Simulation summary

We ran PBEsol on Ba2HfPbO6 [P4/mmm] (-2.4% uniaxial strain along [001]) and found that its calculated Eg^dir is 0.912 eV. When ZnSiN2 [P3m1] is calculated with LDA (remark: doubtful), the electron effective mass is 0.53 m₀. We ran PBEsol on Cu5Zn2O7 [C2/m] and found that its formation energy is -0.69 eV/atom. When GeTi3O8 [Pmmm] is calculated with HSE06, the calculated Eg^dir is 2.995 eV.